First-principles data

VWGeSi<sub>3</sub> (P4mm), (110)-oriented surface, film thickness 11.3 Å; PBEsol; electron work function 4.3 eV
BaSrAgB<sub>2</sub>S<sub>6</sub> (Cm); TM (remark: doubtful: the cell and its end members may not have kept one structure); ΔE<sub>mix</sub> vs. C2/m Ba<sub>2</sub>AgB<sub>2</sub>S<sub>6</sub> and C2/m Sr<sub>2</sub>AgB<sub>2</sub>S<sub>6</sub> 2.508 meV/atom
La3In4Ge (I4/mcm), Sn substituting for In, 1 in 16; MACE-MPA-0 (machine-learned potential); substitution energy -0.5 eV
HfPtAl (P31m), neutral Pt-on-Al antisite, 27-atom cell; PBEsol; density of states within about 0.4 eV of the Fermi energy 0.456 states/eV per atom
RbKSc<sub>2</sub>As<sub>2</sub>O (I4mm); OFR2 (remark: doubtful: it includes the strain energy of another functional's geometry); heat of formation -1.6 eV per atom
SrIrCuO<sub>5</sub> (C2/c); PBEsol; density of states within about 0.4 eV of the Fermi energy 0.714 states/eV per atom; electron spin polarization in an energy window around E<sub>F</sub> 0.71 %; maximum local spin moment 0.065 Bohr magnetons
Ta<sub>2</sub>RuCo<sub>2</sub>Ni<sub>3</sub> (Amm2); r²SCAN; V/N 12 A^3/atom
MgPb<sub>3</sub>S<sub>2</sub>Se<sub>2</sub> (R3m), (11-20)-oriented surface, film thickness 4.1 Å; HSE06; computed lowest direct band-gap energy E<sub>dir</sub> 3.005 eV
Zr<sub>2</sub>TaSe<sub>6</sub> (R-3); LDA; density of states within about 0.4 eV of the Fermi energy 0.405 states/eV per atom
Zr8MoWGe6 (I-42m); PET-OMat-S (machine-learned potential); polycrystalline transverse sound velocity 2.730 km/s; Debye temperature (elastic) 343.1 K
ordered CaSe<sub>0.5</sub>Te<sub>0.5</sub> (P4/mmm), neutral V<sub>Ca</sub> (next to 2 Se and 4 Te), simulation box of 32 atoms; r²SCAN; mean outward displacement of first-shell atoms from the defect site 0.014 angstrom; largest displacement of a host atom 0.167 angstrom
Al<sub>3</sub>BN<sub>2</sub>P<sub>2</sub> (P3m1), neutral O<sub>i</sub>, simulation box of 32 atoms; LDA; density of states within about 0.4 eV of the Fermi energy 0.079 states/eV per atom